Computed values

gaseous tetrakis(trifluorophosphine)platinum (Pt(PF3)4), Pt atom (bonded to 4 P), isolated molecular species; PBEsol ΔSCF on r²SCAN+rVV10 geometries (remark: its lab check passed, but lacked some of these elements; less sure for a transition metal in a compound); core-level Pt 4f7/2 binding-energy shift (relative to Pt bonded to 8 C in gaseous Pt(MeCp)Me3): 1.56 eV
bare Ru(0001), Pt atom (in C2H6Pt; bonded to 2 C, and to 3 Ru of the surface) of reacted Pt(MeCp)Me3 (split into C2H6Pt (on Ru), C6H7 (on Ru) and CH3 (on Ru)), coverage 0.99 per nm²; PBEsol ΔSCF on r²SCAN+rVV10 geometries (remark: not checked against measurements; other products may be lower; less sure for a transition metal in a compound); core-level Pt 4f7/2 binding-energy shift (relative to Pt bonded to 8 C in gaseous Pt(MeCp)Me3, after adding the adsorbate-free surface's work function): -1.93 eV
uncovered (0001) face of cobalt, Pt atom (in C7H10Pt; bonded to 3 C, and to 3 Co of the surface) of reacted Pt(MeCp)Me3 (split into C7H10Pt (on Co) and 2 × CH3 (on Co)), surface concentration Γ = 1.19 nm⁻²; PBEsol ΔSCF on r²SCAN+rVV10 geometries (remark: not checked against measurements; other products may be lower; less sure for a transition metal in a compound); core-level Pt 4f7/2 binding-energy shift (relative to Pt bonded to 8 C in gaseous Pt(MeCp)Me3, after adding the adsorbate-free surface's work function): -2.31 eV